Computed values

At the r2SCAN+rVV10 level, the reaction O-H* + Ru(C6H6)(chd) → O-Ru(C6H6)(chd·H)* (Ru(C6H6)(chd) = (benzene)(1,3-cyclohexadiene)ruthenium) at a full inhibitor layer of acetic acid (bound by AcOH + OH* → C2H3O2* + H2O; 3.4 per nm²), less one molecule per cell, on amorphous SiO₂ film surface with an areal OH density of 4.1/nm² (1.45 nm² supercell) (remark: a spectator ligand has slipped on or left its metal; an unconfirmed saddle; one patch of a glass that a learned potential made; the slab has a lower form) shows a reacting H–C bond distance at the saddle point of 1.33 angstrom, a reacting Ru–O bond distance at the saddle point of 2.92 angstrom, a reacting O–H bond distance at the saddle point of 1.42 angstrom and a reacting Ru–C bond distance at the saddle point of 2.26 angstrom.